| Crystal | Case | Theory | Remark | ¹¹⁵In hyperfine tensor average (Axx + Ayy + Azz)/3 [MHz] | A_min(¹¹⁵In) (hyperfine principal value of smallest magnitude) [MHz] | Second-strongest principal hyperfine coupling to the indium-115 nucleus [MHz] | Strongest principal hyperfine coupling to the indium-115 nucleus [MHz] |
|---|---|---|---|---|---|---|---|
| amorphous InGaZnO4 | In atom (neighbours O at 2.08, 2.10, 2.14, 2.17 and 2.20 Å; nearest metal Ga at 3.04 Å; 5.9 Å from the defect) at an O vacancy holding one H (charge 0; as H on metal; the missing O was bonded to 1 In, 1 Ga and 1 Zn; nearest metals Ga at 1.8 Å, In at 2.0 Å, Zn at 2.5 Å, Zn at 2.8 Å and Ga at 3.6 Å) | r2SCAN | not checked against measurements; a learned potential made the glass; it may ionize in a larger cell; this method's Ga and In couplings were 30 to 70% too small in two measured radicals; the isotropic part lacks core polarization; this form is never the stable one in HSE06 | 116 | 115 | 115 | 119 |